Computed values

DFT (PBEsol) run on PtPdSi(100) surface in I-4m2, thickness t = 8.0 Å (remark: doubtful) finished: specific surface energy = 1.53 J/m2
MACE-MPA-0 (machine-learned potential) run on RuIr(110) surface in P4/mmm, thickness t = 7.6 Å finished: specific surface energy = 2.82 J/m2
DFT (PBEsol) run on HfNbO4 in I-4m2, (100) surface, 4.0 Å film finished: specific surface energy = 0.79 J/m2
MACE-MPA-0 (machine-learned potential) run on WC-type VC(11-20) surface, thickness t = 5.6 Å finished: specific surface energy = 3.02 J/m2; vs measured: VC (Fm-3m): mean surface energy = 1.35 J/m²
PBEsol+D3(BJ) run on zincblende CdTe(110) surface, thickness t = 11.7 Å (remark: doubtful: it includes the strain energy of another functional's geometry) finished: specific surface energy = 0.49 J/m2
DFT (PBEsol) run on ZrCuSi2(100) surface in P4/nmm, thickness t = 3.7 Å finished: specific surface energy = 1.92 J/m2
DFT (LDA) run on CaHfNP(11-20) surface in R3m, thickness t = 5.3 Å (remark: doubtful: it includes the strain energy of another functional's geometry) finished: specific surface energy = 1.53 J/m2
SevenNet-l3i5 (machine-learned potential) run on BaCl2 in P-62m, (10-10) surface, 6.9 Å film finished: specific surface energy = 0.21 J/m2
EAM (force field) run on Ta2Mo3(010) surface in Fmmm, thickness t = 4.6 Å finished: specific surface energy = 2.08 J/m2
DFT (PBE) run on low quartz (SiO2), (0001) slab, thickness t = 10.9 Å (remark: doubtful: it includes the strain energy of another functional's geometry) finished: specific surface energy = 2.30 J/m2; vs measured: SiO2 (quartz, P3121): mean surface energy = 0.78 J/m² (powder)
PET-OMat-S (machine-learned potential) run on PtNiSi2(100) surface in Pmn2_1, thickness t = 10.6 Å finished: specific surface energy = 1.50 J/m2
DFT (LDA) run on ferroelectric LiTaO3(11-20) surface in R3c, thickness t = 10.3 Å (remark: doubtful: it includes the strain energy of another functional's geometry) finished: specific surface energy = 1.67 J/m2
DFT (PBEsol) run on chalcopyrite AgGaTe2(110) surface, thickness t = 4.4 Å finished: specific surface energy = 0.28 J/m2
PET-OMat-S (machine-learned potential) run on CoCu(100) surface in C2/m, thickness t = 10.1 Å finished: specific surface energy = 1.72 J/m2
MACE-MPA-0 (machine-learned potential) run on Pt2GeSi in Pmn21, (100) surface, 7.3 Å film finished: specific surface energy = 1.20 J/m2
DFT (PBE) run on AlSb in F-43m, (110) surface, 8.8 Å film finished: specific surface energy = 0.54 J/m2
DFT (PBE) run on Fe2PtPd(110) surface in Pmmm, thickness t = 6.5 Å (remark: doubtful: it includes the strain energy of another functional's geometry) finished: specific surface energy = 1.68 J/m2
DFT (PBE) run on ordered W0.5Mo0.5(100) surface in Cmmm, thickness t = 4.7 Å (remark: doubtful: it includes the strain energy of another functional's geometry) finished: specific surface energy = 3.99 J/m2
PET-MAD-S 1.6 (machine-learned potential) run on TlBiCl4(010) surface in Cmmm, thickness t = 5.1 Å finished: specific surface energy = 0.06 J/m2
WC run on Ga2AlP3(11-20) surface in P3m1, thickness t = 7.8 Å (remark: doubtful: it includes the strain energy of another functional's geometry) finished: specific surface energy = 0.93 J/m2
DFT (LDA) run on lautite (CuAsS) in Pnma, (010) slab, thickness t = 5.6 Å (remark: doubtful: it includes the strain energy of another functional's geometry) finished: specific surface energy = 0.63 J/m2
WC run on Fe in Fm-3m, (111) surface, 9.8 Å film (remark: doubtful) finished: specific surface energy = 3.08 J/m2; vs measured: Fe (δ, Im-3m): mean surface energy = 1.91 J/m² (at melting point, in argon, zero creep)
DFT (PBEsol) run on HgZnSSe in P3m1, (11-20) surface, 6.1 Å film finished: specific surface energy = 0.28 J/m2
DFT (r2SCAN) run on ordered Zr0.5Ti0.5Si(010) surface in P2_1/m, thickness t = 3.7 Å (remark: doubtful: it includes the strain energy of another functional's geometry) finished: specific surface energy = 1.91 J/m2